{"formula": "BaSrI2Br2", "sg": "Pmn2_1", "xc": "r2SCAN", "static dielectric constant ε_0": 10.5}
{"formula": "HfZr3O8", "sg": "P1", "xc": "PBEsol", "static dielectric constant ε_0": 19.9}
{"formula": "Ba2AuO2Cl", "sg": "R-3m", "case": "+2% biaxial strain in the (11-20) plane", "xc": "r2SCAN", "static dielectric constant ε_0": 9.0}
{"formula": "HfSeH2", "sg": "I4mm", "xc": "PBEsol", "static dielectric constant ε_0": 11.9}